| crystal | space group | case | theory | remark | result |
|---|---|---|---|---|---|
| vanadium tin selenide VSnSe4 | P-3m1, no. 164 | non-spin-polarized | DFT (LDA) | - | calculated band gap 0.00 eV |
| lithium palladium hydride Li2PdH4 | I4/mmm, no. 139 | biaxial ε∥ = -3%, (001) plane | DFT-PBE | without LO-TO splitting | highest zone-center phonon 1911 cm⁻¹ |
| VWSe4 | P-6m2 | - | rev-vdW-DF2 | - | density of states within about 0.2 eV of the Fermi level 0.274 states/eV per atom; spin polarisation near the Fermi level -27.87 %; largest spin moment on one atom 0.837 μB |
| Ta3SeI7 | P63mc | at 4 GPa | PET-MAD-S 1.6+D3(BJ) (machine-learned potential) | - | volume 27.9 Å³ per atom |
| GeO4Si | Cmmm, no. 65 | - | DFT (r2SCAN) | - | hole mass (harmonic mean over directions) 1.270 m_e |
| FeCo8Ni intermetallic | P3m1, no. 156 | - | WC | - | density of states within about 0.2 eV of the Fermi level 0.956 states/eV per atom; spin polarisation near the Fermi level -49.32 %; largest spin moment on one atom 2.167 μB |
| C2TeZn5 | P-62m, no. 189 | - | BLYP+D3 | - | formation energy 0.26 eV per atom |
| Ge2SSe3Sn2 | Pm, no. 6 | biaxial ε∥ = +2.4%, (001) plane | PBE0 | doubtful: the k-points may have missed a band edge, or a crossing of bands | calculated band gap 1.88 eV |